Calculated properties

monoclinic AgInOS (P2_1/c) was studied in r2SCAN meta-GGA (remark: doubtful), where its theoretical min. direct gap equals 1.056 eV.
monoclinic NbHfPt2S8 (C2/m) was studied in rVV10, where its near-Fermi-level density of states (DOS, window half-width ≈ 0.4 eV) equals 0.269 states/eV per atom.